Calculations on the Pb_Ga defect in SnGaCo₃S₂ (R-3m, No. 166) (sublattice concentration 1/4) with SevenNet-l3i5+D3(BJ) (machine-learned potential) yield a substitution energy of 0.26 eV.

With r2SCAN meta-GGA, we obtain for the Zr_Ti defect in brookite (titanium(IV) oxide) (sublattice concentration 1/16) (remark: doubtful: it includes the strain energy of another functional's geometry) a substitution energy of -0.82 eV.

With DFT-LDA, we obtain for the Ni_Ti defect in cubic strontium titanium trioxide (Pm-3m, No. 221) (sublattice concentration 1/8) a substitution energy of 8.20 eV.

With DFT-LDA, we obtain for the Ti_Nb defect in NbTaO₅ (Pm, No. 6) (sublattice concentration 1/4) (remark: doubtful: it includes the strain energy of another functional's geometry) a substitution energy of 0.97 eV.

Calculations on the Zr_Nb defect in NiNbSi (F-43m, No. 216) (sublattice concentration 1/8) with DFT (PBEsol) (remark: doubtful: it includes the strain energy of another functional's geometry) yield a substitution energy of -1.47 eV.

With PW91, we obtain for Nb substituting for Mo (site 1 of 2) in MoSiC2 (P3m1) (1 in 8) (remark: doubtful: it includes the strain energy of another functional's geometry) a substitution energy of -0.60 eV.

Calculations on Al substituting for Ge in GeSi3 (Amm2) (under +0.75% of biaxial strain in the (11-20) plane, 1 in 8) with DFT (PBEsol) yield a substitution energy of 0.66 eV.

With PW91, we obtain for the Sb_Ti defect in SnTiSrBaO₆ (I-4, No. 82) (sublattice concentration 1/4) (remark: doubtful: it includes the strain energy of another functional's geometry) a substitution energy of 7.34 eV.

Calculations on the Sn_Al defect in ordered MgAl₀.₅In₀.₅ (P2/m, No. 10) (sublattice concentration 1/8) with r²SCAN+rVV10 yield a substitution energy of -0.39 eV.

Calculations on the Sb_As defect in Rh₂As (Fm-3m, No. 225) (sublattice concentration 1/8) with r2SCAN meta-GGA yield a substitution energy of 0.62 eV.

Calculations on the Sb_Te defect in ordered HfS₀.₅SeTe₀.₅ (P3m1, No. 156) (sublattice concentration 1/4) with PBE+D3(BJ) yield a substitution energy of 1.24 eV.

Calculations on the Al_Ge defect in GeCS₄ (I-4, No. 82) (sublattice concentration 1/5) with r2SCAN meta-GGA yield a substitution energy of -0.80 eV.

Calculations on In substituting for Cd (site 2 of 2) in MgCd2Zn3O6 (Cm) (1 in 6) with revPBE+D3(BJ) (remark: doubtful: it includes the strain energy of another functional's geometry) yield a substitution energy of -0.83 eV.

Calculations on the Mg_In defect in ordered In₀.₅Al₁.₅O₃ (R3, No. 146) (sublattice concentration 1/4) with DFT (PBE) yield a substitution energy of -0.87 eV.

Calculations on the B_Si defect in HfMgSi₂O₇ (C2, No. 5) (sublattice concentration 1/6) with r2SCAN meta-GGA (remark: doubtful: it includes the strain energy of another functional's geometry) yield a substitution energy of 4.31 eV.

With DFT (PBEsol), we obtain for the Li_Cu defect in Cu₂SrAs₂ (I4/mmm, No. 139) (sublattice concentration 1/10) a substitution energy of -0.90 eV.